DFT results

alpha-AlF3 [R-3c] | PET-OMAD-S (machine-learned potential) | Voigt–Reuss–Hill shear modulus: 57.78 GPa | Young's modulus (Voigt–Reuss–Hill average): 114.0 GPa | elastic constant C11: 103.4 GPa | elastic constant C12: -41.37 GPa | elastic constant C13: 26.28 GPa | elastic constant C33: 159.5 GPa
Al1 As2 B1 [P-4m2, #115] | GGA-PBEsol | Voigt–Reuss–Hill shear modulus: 61.90 GPa | Young's modulus (Voigt–Reuss–Hill average): 152.8 GPa | elastic constant C11: 186.5 GPa | elastic constant C12: 27.74 GPa | elastic constant C13: 62.72 GPa